Simulation summary

At the DFT (r2SCAN) level, the Ag–Au antisite pair in AgAu₂Sc₃ (P4/mmm) (charge: 0) shows a formation energy of a close antisite pair of -0.17 eV. According to DFT (r2SCAN), the Au–Cu antisite pair in L12 Au₃Cu (charge: 0) has a formation energy of a close antisite pair of 0.15 eV.